{"formula": "ZrPtGe", "sg": "F-43m", "case": "-2% isotropic strain within the (111) plane", "xc": "DFT (PBE)", "energy relative to the unstrained cell [meV/atom]": 13.89, "mean in-plane stress, positive in tension [GPa]": -5.560}
{"formula": "body-centered cubic wolfram", "case": "+2% isotropic strain within the (111) plane", "xc": "EAM (force field)", "energy relative to the unstrained cell [meV/atom]": 22.12, "mean in-plane stress, positive in tension [GPa]": 11.82}
{"formula": "zinc-blende aluminum monophosphide", "sg": "F-43m", "case": "+1% [111] uniaxial strain", "xc": "PET-OMAD-S (machine-learned potential)", "energy relative to the unstrained cell [meV/atom]": 0.883, "uniaxial stress, positive in tension [GPa]": 1.378}
{"formula": "ordered ZnS0.5Se0.5", "sg": "P-4m2", "case": "-2% isotropic strain within the (001) plane", "xc": "DFT-LDA", "energy relative to the unstrained cell [meV/atom]": 5.080, "mean in-plane stress, positive in tension [GPa]": -1.977}